Simulation summary

ωB97M-V//ωB97X-D3(BJ) predicts that the reaction SiHCl3⁺(g) → SiCl3(g) + H⁺(g) (remark: not checked against measurements) has a dissociation energy (T = 0 K) of 6.07 eV.
r2SCAN+rVV10 predicts that the reaction Mo* + 3 HCOOH(g) → Mo(HCOO)3(g) + 1.5 H2(g) at the added Mo atom (originally bonded to 4 Mo) on Mo(110) slab with an adatom (1.75 nm² slab cell) (remark: not checked against measurements) has an overall reaction energy per atom removed of -0.52 eV.
HSE06 + one-dimensional multiphonon theory predicts that interstitial Ti (Ti_i) in m-hafnia (overall spin moment 0 μB when the defect charge is 0, 1 μB when it is -1) (remark: the spin is unsure; a lower electronic state was found; the carrier changes its orbital on the way; from an extrapolated curve; such values missed their lab check badly, and real capture can be far faster) has a direct non-radiative multiphonon capture cross-section for electrons at 300 K, defect initially in charge state 0 of 2.5e-15 cm², a direct non-radiative multiphonon capture cross-section for electrons at 150 K, defect initially in charge state 0 of 1.5e-15 cm², a direct non-radiative multiphonon capture cross-section for electrons at 450 K, defect initially in charge state 0 of 2.9e-15 cm², a direct multiphonon rate coefficient for electron capture at T = 300 K into the defect with initial charge q = 0 of 2.3e-08 cm³/s and an activation energy of the electron capture cross-section near 300 K, charge state 0 of 0.01 eV.
vdW-DF2 gives atomic N adsorbed on bare Cu(100) (coverage 0.99 per nm²) (remark: the same calculation in r2SCAN+rVV10 missed its lab check) an electronic adsorption energy ΔE_ads, exothermic negative of -4.08 eV and an energy of adsorption from half an isolated N2 molecule of 1.03 eV.